Simulation summary

We ran B2GP-PLYP-D3(BJ)//ωB97X-D3(BJ) on the gas-phase dissociation CH2ClBr → CH2Cl + Br (remark: not checked against measurements) and found that its BDE(0 K) is 2.63 eV.
We ran r2SCAN-D4//ωB97X-D3(BJ) on the reaction Nb(OH)3(g) → Nb(OH)2(g) + OH(g) (remark: not checked against measurements; a ground state's spin is unsure) and found that its BDE(0 K) is 4.23 eV.